Calculated properties

Formula & Space group & Method & Formation energy per atom [eV atom⁻¹] \\
\hline
TiCaAs$_2$ & #166 & r2SCAN & -1.18 \\
CaCd2Sb2 & P-3m1 & HSE06 & -0.56 \\
Bi$_2$Se & #164 & rev-vdW-DF2 & -0.16 \\
W$_8$GaLu$_7$O$_{32}$ & #5 & r2SCAN+U & -2.83 \\
double perovskite Ba₂MnWO₆ & Fm-3m & HSE06 & -2.62 \\
Ga$_4$Ba$_5$Se$_{10}$ & #42 & r2SCAN & -1.62 \\
RhTi$_5$ & #123 & r2SCAN & -0.28 \\
PdCa$_3$Ge$_3$ & #12 & r2SCAN+rVV10 & -0.81 \\
WYB$_4$ & #71 & r2SCAN & -0.41 \\
delafossite FeAgO$_2$ & #166 & r2SCAN+U & -1.17 \\
Tb4Pt3Zn & Pmm2 & r2SCAN & -1.15 \\
YSbSe$_3$ & #11 & r2SCAN+D4 & -1.21 \\
Cu6ZnGe & P4/mmm & r2SCAN+rVV10 & -0.03 \\
hexagonal TcBaO$_3$ & - & r2SCAN & -2.42 \\
La$_8$Ge$_5$Bi & #82 & PBEsol & -0.84 \\
GaSrAsO & #186 & r2SCAN+rVV10 & -1.82 \\
Cu2ZnIn2S5 & Cm & r2SCAN & -0.70 \\
Cu$_{63}$Cr & #225 & r2SCAN & 0.01 \\
AsIO$_5$ & #9 & r2SCAN & -0.67 \\
Bi$_8$Ge$_7$NbTe$_{20}$ & #8 & r2SCAN+rVV10 & -0.15 \\
Ag$_7$Y$_2$ & #63 & r2SCAN & -0.22 \\
Hg$_2$AlB$_3$C$_{16}$N$_{16}$ & #156 & HSE06+D3 & 0.42 \\
Ac$_2$O$_3$ & #164 & r2SCAN & -3.61 \\
Mn$_8$Y$_7$SiTe$_8$O$_{48}$ & #1 & r2SCAN+U & -2.20 \\